First-principles data

HISS predicts that Y substituting for La (next to 4 Ag, 6 La and 4 Mg) in Mg2La3Ag in C2/m (1 in 12) has a density of states within about 0.4 eV of the Fermi level of 0.795 states/eV per atom.
PBEsol gives strontium iron rhenium oxide in I4/m (remark: doubtful) a density of states within about 0.2 eV of the Fermi level of 0.243 states/eV per atom, a spin polarisation near the Fermi level of -97.95 % and a largest spin moment on one atom of 3.527 μB.
r2SCAN predicts that gallium replacing boron (Ga_B) in PdNi2B in Cmcm (substituted fraction x = 1/6) has a density of states within about 0.4 eV of the Fermi level of 0.729 states/eV per atom.
r2SCAN gives the neutral argon interstitial (Ar_i) in NaCuZr2F11 in P-1 (30 atoms/cell) a net spin moment of the cell of 2 μB and a largest spin moment on one atom of 0.812 μB.
r2SCAN predicts that the (10-10) surface of Ni3Ga2Al in P-3m1 (10.5 Å film) has a density of states within about 0.2 eV of the Fermi level of 0.490 states/eV per atom.
MACE-MPA-0 (machine-learned potential) predicts that Fe5W3B8 in C2 has a shear modulus (Hill average) of 136.4 GPa, a Young's modulus (Hill average) of 348.5 GPa, a highest zone-centre vibration of the computed cell of 748.8 cm⁻¹, an energy of mixing from WB and FeB in the I41/amd structure of 94.16 meV/atom, a Poisson's ratio (Hill average) of 0.277 and a longitudinal speed of sound in a polycrystal of 6.470 km/s.
sX-LDA gives a (100) film of Cs3Rb2I5 (about 8 Å thick ({211} on the underlying cubic axes), with Tl for the outermost Cs) a computed band gap of 2.5 eV.
r2SCAN+D3(BJ) predicts that the (100) surface plane of Rh4Zn3Sb in I4/mmm (film thickness 4.3 Å) has a density of states within about 0.2 eV of the Fermi level of 0.722 states/eV per atom.
LDA predicts that iodine replacing chlorine (I_Cl) in Ac2NOCl in P3m1 (substituted fraction x = 1/9) (remark: doubtful: it includes the strain energy of another functional's geometry) has a substitution energy of 1.4 eV.
PBEsol gives Fr2KRuF6 in Fm-3m a density of states within about 0.4 eV of the Fermi level of 0.459 states/eV per atom, a spin polarisation near the Fermi level of -82.87 % and a largest spin moment on one atom of 0.686 μB.
r2SCAN gives ScHfIrPd in F-43m a formation energy of -1.0 eV/atom.
PBEsol predicts that a neutral missing copper atom (v_Cu) in cupric selenate in C2/c (36 atoms/cell) has a net spin moment of the cell of 3 μB and a largest spin moment on one atom of 0.531 μB.
r2SCAN gives a neutral missing sodium atom (v_Na) (site 5 of 5) in Na4NiTeO6 in P-1 (48 atoms/cell) a computed gap between filled and empty levels of 0.565 eV.
LDA predicts that the (100) surface plane of Ca2CdSb2 in Cmc21 (film thickness 9.2 Å) has an ionization energy of 4.3 eV.
r2SCAN+SOC gives a neutral missing molybdenum atom (v_Mo) (site 3 of 4) in TaMo3 in P4/mmm (32 atoms/cell) a density of states within about 0.4 eV of the Fermi level of 0.640 states/eV per atom.
HSEsol predicts that an ultrathin sheet of FeNiSe4 in C2/m (thickness 1 layer) has a net magnetic moment of 0.3 μB/atom.
PET-OMat-S (machine-learned potential) gives Ca2FeRu3Si2P2 in C2 a bulk modulus of 112 GPa.
WC predicts that the (0001) surface of W3Mo2 in R-3m (9.1 Å film) has a work function of 3.7 eV.
r2SCAN gives Sc5Ni4Zn in P4/mmm a lattice constant a of 3.178 Å, a lattice constant c of 15.99 Å, a density of 5.397 g/cm³, a mean distance to the nearest neighbour of 2.741 Å and a shortest distance between two atoms of 2.717 Å.
v2-sregTM predicts that Ca4RuO6 in R-3c has a net magnetic moment of 0.2 μB/atom.
HSE06 gives Ta2V6Pd in Immm a volume of 14 Å³/atom.
MACE-MPA-0 (machine-learned potential) predicts that Pt substituting for Ag (6-fold site) in Ag2S in Cmcm (1 in 16) has a substitution energy of 0.3 eV.
PBEsol predicts that the (10-10) surface of UAu2 in P6/mmm (4.1 Å film) (remark: not the ground state) has a density of states within about 0.2 eV of the Fermi level of 2.204 states/eV per atom, a spin polarisation near the Fermi level of 81.10 % and a largest spin moment on one atom of 2.755 μB.
r2SCAN+D3(BJ) gives Bi5AsSb2Se4Te8 in Pm a volume of 32 Å³/atom.
HSE06 predicts that a (100)-oriented slab of Ca2AgIn (~10 Å thick ({110} of the parent cubic lattice)) has a computed band gap of 0.0 eV.
HSE06 predicts that a neutral missing nitrogen atom (v_N) (next to 1 Al and 5 Sc) in Sc4AlN5 in I4/m (30 atoms/cell) (remark: doubtful) has a net spin moment of the cell of 0.248 μB and a largest spin moment on one atom of 0.020 μB.
HSE06 predicts that strontium replacing potassium (Sr_K) in KTiF2Cl2 in P4/mmm (substituted fraction x = 1/4) has a density of states within about 0.4 eV of the Fermi level of 0.137 states/eV per atom, a spin polarisation near the Fermi level of 100 %, a net spin moment of the cell of 5 μB and a largest spin moment on one atom of 0.952 μB.
r2SCAN gives zinc replacing germanium (Zn_Ge) (9-fold site) in BaPd6Ge4 in P-6m2 (substituted fraction x = 1/12) a density of states within about 0.4 eV of the Fermi level of 0.385 states/eV per atom.
MACE-MPA-0 (machine-learned potential) gives the (010) surface plane of TaW3 in Immm (film thickness 9.0 Å) a surface energy of 3.2 J/m2.
r2SCAN gives Cs2SrSnGeSe4 in Cm a computed band gap of 1.1 eV.
r2SCAN gives RaHN in I4mm a lattice constant a of 4.193 Å and a lattice constant c of 6.557 Å.
MACE-MPA-0 (machine-learned potential) predicts that a neutral magnesium antisite on the indium site (Mg_In) (site 2 of 5) in MgLa3In12 in P4/mmm (32-atom simulation cell, with respect to the elemental phases) has a formation energy of -0.1 eV.